Calculated properties

BH3 adsorbed on Cl-terminated Si(100)-(2×1) with one Cl per dimer atom (intact molecule, surface coverage 0.85 nm^-2) was studied in r2SCAN+rVV10 (remark: not checked against measurements; counts from the monomer, though the vapour can be largely dimers; at best metastable, as a reacted form is lower in r2SCAN+rVV10), where its binding energy to the surface (negative if bound) equals -0.34 eV.
Within rev-vdW-DF2, BuNH2 adsorbed on bare β-Mo2N(001) (intact molecule, surface coverage 0.69 nm^-2) (remark: the same calculation in r2SCAN+rVV10 missed its lab check; the surface is metastable, as it has a lower form) is found to have a binding energy to the surface (negative if bound) of -1.65 eV.